{"formula": "LiTi2O4", "sg": "Imm2", "case": "(010) surface, 6.0 Å film", "xc": "PBEsol", "average distance from each atom to its closest neighbor [Å]": 1.912, "geometric slab thickness excluding atomic radii [Å]": 4.529, "min. internuclear distance [Å]": 1.812}
{"formula": "AsIn3PSb", "sg": "Imm2", "case": "(100) face, slab thickness = 10.9 Å", "xc": "PBEsol", "surface energy γ [J m⁻²]": 0.5}
{"formula": "CaCsH3", "sg": "R-3m", "case": "neutral hydrogen vacancy, biaxially strained by -1% in the (111) plane (ordered-cell indices), supercell of 45 atoms, chemical potentials of the pure elements", "xc": "MACE-MPA-0 (machine-learned potential)", "formation energy [eV]": 0.6}
{"formula": "O4TiV", "sg": "Cmmm", "xc": "PBEsol", "N(E) within ~0.2 eV of E_F [states/eV per atom]": 0.464, "electron spin polarization in an energy window around E_F [%]": 97.34, "highest spin moment of any atom [μB]": 0.917}
{"formula": "AsBiHf3PRu3", "sg": "P-6", "xc": "PBE", "heat of formation [eV atom⁻¹]": -0.6}
{"formula": "2H-CSi", "case": "(10-10) face, H-passivated thin film, t = 13.4 Å", "expt.": "bulk CSi (3C, F-43m): smallest direct gap 6.0 eV (298 K)", "xc": "HSE06@PBE", "calculated direct gap E_g,dir [eV]": 3.935}
{"formula": "CGa2S", "sg": "R3m", "xc": "HSE06@PBE", "calculated electronic band gap [eV]": 1.7}
{"formula": "m-O2Zr", "case": "(010) face, slab thickness = 7.9 Å", "xc": "PBE", "E_vac − E_VBM [eV]": 3.7}
{"formula": "ZrWC2", "case": "(11-20) film, about 9 Å thick (on the ordered crystal's own axes), with V for the outermost W", "xc": "PBEsol", "N(E) within ~0.2 eV of E_F [states/eV per atom]": 0.369, "electron spin polarization in an energy window around E_F [%]": 28.99, "highest spin moment of any atom [μB]": 0.411}
{"formula": "ordered Ge0.5Si0.5O2", "sg": "I-4", "xc": "PBE", "a-axis length [Å]": 5.038, "c lattice constant [Å]": 7.519}
{"formula": "Ag6InSn", "sg": "P4/mmm", "case": "neutral tin vacancy, 32 atoms per supercell", "xc": "PBEsol", "N(E) within ~0.4 eV of E_F [states/eV per atom]": 0.303}
{"formula": "Hf2IrSi8Ti5", "sg": "Pm", "case": "neutral titanium vacancy (site 1 of 5), 32-atom supercell, referenced to the pure elements", "xc": "PBEsol", "formation energy [eV]": 2.1}